When perovskite BaTiO3 with 2 In for Ti and 1 O vacancy in 8 formula units (lowest arrangement found, stress-free, space group P1, pseudocubic axes a ≤ b ≤ c, single domain at 0 K and fixed strain) is calculated with GGA-PBEsol (remark: the same calculation in r2SCAN+rVV10 missed its lab check; the cell is polar, so this may be a frozen ferroelectric's response), the avg. static dielectric constant κ is 32.0, the static k-value in the a direction is 31.1, the total (electronic + ionic) dielectric constant along b is 31.2 and the static permittivity parallel to the c axis is 33.7.